Cr2CuC (chromium copper carbide) (Pmmn) by r²SCAN-L (remark: doubtful: it includes the strain energy of another functional's geometry) → energy of formation 0.16 eV/atom
RuLaBa2S5O (I4mm) by DFT (PBEsol) (remark: not the ground state) → energy of formation -1.53 eV/atom
Ti3VRu2Si4 (Amm2) by PET-OMat-S (machine-learned potential) → energy of formation -0.71 eV/atom
Mg3RhZn8 intermetallic (R3m) by r2SCAN meta-GGA → energy of formation -0.21 eV/atom
YScZr6Cu4 (I4mm) by BEEF-vdW → energy of formation -0.12 eV/atom
Sc3IrGa5 intermetallic (P-62m) by PET-MAD-S 1.6 (machine-learned potential) → energy of formation -0.82 eV/atom
Sc4HfAl2 intermetallic (R-3m) by MS1 (remark: doubtful: it includes the strain energy of another functional's geometry) → energy of formation -0.21 eV/atom
wolframite-type magnesium molybdate by BLYP (remark: doubtful: it includes the strain energy of another functional's geometry) → energy of formation -2.46 eV/atom; vs measured: MgMoO4 (C2/m): formation enthalpy -341.2 kcal/mol (298 K, EMF)
TiZr3Se2Te6 (P2/m) by HSE06+D3(BJ) (remark: doubtful: it includes the strain energy of another functional's geometry) → energy of formation -1.07 eV/atom
ordered CoSi0.75Ge0.25 (Cm) by HSE06 hybrid DFT (remark: doubtful: it includes the strain energy of another functional's geometry) → energy of formation -0.15 eV/atom
FeCo3Pt2Ni6 intermetallic (Immm) by r²SCAN+rVV10 (remark: doubtful: it includes the strain energy of another functional's geometry) → energy of formation -0.08 eV/atom
Cr3Hf4C2N5 (R3m) by r2SCAN meta-GGA (remark: doubtful: it includes the strain energy of another functional's geometry) → energy of formation -1.19 eV/atom
RbAlPH (P63mc) by DFT (PBEsol) → energy of formation -0.47 eV/atom
Cd3S2Te (Fdd2) by r²SCAN+D3(BJ) (remark: doubtful: it includes the strain energy of another functional's geometry) → energy of formation -0.72 eV/atom
BaAg2F12 (P-4m2) by vdW-DF-cx → energy of formation -1.52 eV/atom
Pd2SnSe3 (palladium tin selenide) (P-3m1) by r2SCAN meta-GGA → energy of formation -0.38 eV/atom